Computed values

Crystal; Space group; Case; Theory; Remark; Result
HfPdAs(101̄0); P6̄2m; 23.0-Å-thick slab; rev-vdW-DF2; doubtful: it includes the strain energy of another functional's geometry; specific surface energy 1.72 J/m^2
VIr₂; I4₁/amd; -; vdW-DF2; -; "mean density of states in a window of roughly ±0.4 eV centred on EF 0.878 states/eV per atom; max. atomic spin moment ms 0.001 μB"
Mg₂Zn₂Se₃Te; Cm; -; r²SCAN+D3(BJ); -; direction-averaged hole mass mh (harmonic mean) 0.388 m_e
Pd₅Ag₄(100); I4/mmm; 8.4-Å-thick slab; DFT-HSE06; -; work function Φ 4.57 eV
Sc6MoAs2; P-62m; (10-10) surface, 12.6 Å film; DFT-r2SCAN; -; "mean nearest-neighbor separation 2.764 angstrom; slab thickness between the outermost nuclei 10.96 angstrom; minimum nearest-neighbour distance 2.679 angstrom"
rock salt titanium carbide; -; sulfur replacing carbon, substituted fraction x = 1/27; r²SCAN+D3(BJ)-ATM; -; mean density of states in a window of roughly ±0.4 eV centred on EF 0.170 states/eV per atom
TiMn₂Ga₃(100); Cmmm; 5.7-Å-thick slab; MACE-MPA-0 (machine-learned potential); -; specific surface energy 1.43 J/m^2
MgSc₆Cu₅; Cmmm; neutral scandium-on-copper antisite (site 3 of 3), relative to the pure elements, supercell of 36 atoms; DFT-r2SCAN; -; E_f 1.69 eV
Mo3Pd2N; P4132; (001) surface, 8.5 Å film; HSE03; -; theoretical band gap 0.00 eV
BaSrF2; R-3m; -; DFT-PBEsol; -; theoretical band gap 0.00 eV
Li₂BaSrBi₂; C2/m; -; DFT-PBEsol; -; volume 30.2 Å³/atom
tungsten trioxide (WO₃); P4̄2₁m; -; DFT-r2SCAN; -; "cell length a 7.590 angstrom; unit-cell parameter c 3.894 angstrom"